Calculations on TiW [Cmmm, no. 65] with revPBE (remark: doubtful: it includes the strain energy of another functional's geometry) yield a ΔH_f of 0.00 eV atom⁻¹.